Computed values

formula	system	theory	remark	net s spin on the atom (in its PAW sphere) [electrons]	net p spin on the atom (in its PAW sphere) [electrons]	net d spin on the atom (in its PAW sphere) [electrons]
InGaZnO4 (amorphous)	In atom (neighbours O at 2.06, 2.22, 2.31 and 2.41 Å; H at 1.88 Å; nearest metal Ga at 3.28 Å; 1.77 Å from the defect) at an O vacancy with one H 2.9 Å away (charge 0; as H on metal; the missing O was bonded to 3 In and 1 Ga; the metals nearest to the vacant site are In at 1.8 Å, In at 2.2 Å, Ga at 2.2 Å, In at 3.4 Å and In at 3.6 Å)	r2SCAN	a learned potential made the glass; it may ionize in a larger cell; this form is never the stable one in HSE06	0.046	0.045	0.008